Simulation summary

K2TlAlF6 (R-3) / DFT (r2SCAN) / energy above the convex hull: 29 meV/atom / cohesive energy Ec: 4.44 eV atom⁻¹ / volumetric mass density: 4.27 g/cm³ / formation energy E_f calculated with spin–orbit coupling (SOC): -3.159 eV atom⁻¹
C3H12Li2N6O7S (C2/c) / r2SCAN+rVV10 / Bader volume averaged over Li sites: 3.0 Å³ / Bader volume averaged over C sites: 4.1 Å³ / Bader volume averaged over O sites: 16.6 Å³ / Bader volume averaged over N sites: 16.9 Å³ / Bader volume averaged over H sites: 2.9 Å³ / Bader volume averaged over S sites: 3.5 Å³
BaMn8O16 (P2/c) / r2SCAN+U / electron effective mass perpendicular to the ab plane: 2.4 m_e / me* along b: 5.2 m_e
Ca2MgPt2 (Immm) / DFT (r2SCAN) / N(EF) including spin-orbit coupling: 0.42 per eV per atom / cohesive energy per atom with spin-orbit coupling (SOC): 4.14 eV atom⁻¹
YPd12B4 (Im-3) / DFT (r2SCAN) / asymmetry parameter of the electric field gradient at B: 0.00 / magnitude of e²qQ/h at the B site: 0.097 MHz / highest ν_NQR(B): 0.049 MHz
BaIr2 (P6/mmm) / DFT (r2SCAN) / barium 5d density of states at the Fermi energy per eV per barium atom: 0.18 / iridium 5d density of states at the Fermi energy per eV per iridium atom: 1.33
Hf3Ag2 (I4/mmm) / DFT (r2SCAN) / ε2 at 0.5 eV excluding the intraband (Drude) term: 71 / ε2 at 0.75 eV excluding the intraband (Drude) term: 38 / ε2 at 1 eV excluding the intraband (Drude) term: 22 / ε2 at 1.25 eV excluding the intraband (Drude) term: 16 / ε2 at 1.5 eV excluding the intraband (Drude) term: 18 / ε2 at 2 eV excluding the intraband (Drude) term: 24
Li2AgTcCl8 (C2/m) / DFT (r2SCAN) / closest Tc–Cl contact distance: 2.35 Å / closest Ag–Cl contact distance: 2.41 Å / closest Li–Cl contact distance: 2.46 Å